Computed values

| Crystal | Symmetry | Functional | Remark | Mean electron effective mass [m_e] |
|---|---|---|---|---|
| O4 Sc2 Zn1 | R3m, #160 | PBEsol | - | 0.80 |
| I6 K3 Y1 | R-3, #148 | rMS-RPBEl | doubtful | 3.98 |
| CsRbCu4V2S8 | Pm | PBEsol | doubtful | 3.40 |
| Ga1 In3 O8 Zn2 | R-3m, #166 | r²SCAN+D4 | - | 0.22 |
| MgAgAlTe3 | Cm | PBEsol | - | 0.14 |
| O4 Se1 Te1 | C2221, #20 | MS-B86bl | - | 1.20 |
| ordered Ge0.5Sn0.5S | Amm2, #38 | r2SCAN | - | 0.20 |
| Au2 Cl4 Zn1 | I-42m, #121 | EV93 | - | 0.34 |
| Ba2 Cd1 Ga2 O6 | C2/m, #12 | r²SCAN+D3(BJ)-ATM | - | 0.36 |
| Mg2Cd2ZnS5 | Cm | r²SCAN+D3(BJ)-ATM | - | 0.23 |
| Cd4HgTe5 | R3m | PBEsol | - | 0.03 |
| Ca2 O8 Zr3 | C2/m, #12 | r2SCAN | - | 1.10 |
| silver lanthanum molybdate | I-4, #82 | r2SCAN | - | 1.60 |
| ordered Rb2Se0.5S2.5 | Cm, #8 | PBEsol | - | 0.57 |
| Al2 Ga1 N4 Sc1 | Cmmm, #65 | TM | - | 0.52 |
| Ge1 Li2 Se1 Te1 | P21/m, #11 | PBEsol | - | 0.23 |
| S6 Sn2 Zr1 | R-3, #148 | r2SCAN | - | 0.52 |
| Cl1 Cs2 I4 K3 | Immm, #71 | r2SCAN | - | 0.37 |
| TlCl2Br | Cm | r²SCAN+D3(BJ) | - | 0.50 |
| BaSrBi2O2Se3 | Cm | r2SCAN | doubtful | 0.35 |
| I7 In1 Pb1 Sn1 | Cm, #8 | r2SCAN | doubtful | 0.91 |
| Bi1 Nb2 O8 Sb1 | Cm, #8 | HISS | - | 1.05 |
| NaGaSiO4 | I-4 | LDA | - | 0.45 |
| As2 K1 Mg4 P1 | P4/mmm, #123 | r2SCAN | - | 0.40 |